First-principles data

We ran BLYP on ZrNi6Si6 (space group P6/mmm) and found that its density of states within about 0.4 eV of the Fermi level is 0.586 states/eV per atom.
We ran r2SCAN meta-GGA on VTaGe4 (space group Pmc21) (+2% uniaxial strain along [001], other dimensions held) and found that its mean distance to the nearest neighbour is 2.606 Å, its shortest distance from Ta to its first shell of neighbours is 2.680 Å and its longest distance from Ta to its first shell of neighbours is 2.939 Å.
We ran DFT (PBEsol) on ordered In0.5Ga0.5As0.5Sb0.5 (space group Pmm2) (+1.5% biaxial strain in the (001) plane) (remark: doubtful: the k-mesh, or the interpolation on it, may be too coarse) and found that its lowest optical phonon at the zone centre (negative if imaginary) is 48.19 cm⁻¹.
We ran revPBE on PdPtTe2 (space group P-3m1) (at 4 GPa) and found that its volume is 22.2 Å³/atom.
When LiAsCr4O8 (space group Imm2) is calculated with PW91, the formation energy is -1.99 eV/atom.
When MnFeTe2 (space group P-3m1) is calculated with DFT (PBE), the volume is 19.8 Å³/atom.
We ran DFT (PBEsol) on MnZnO3 (space group R32) and found that its largest spin moment on one atom is 2.241 μB.
We ran PET-OMat-S (machine-learned potential) on TiOs (space group Pm-3m) (on the lattice of HfOs) (remark: without LO-TO splitting) and found that its highest zone-center phonon is 131 cm-1.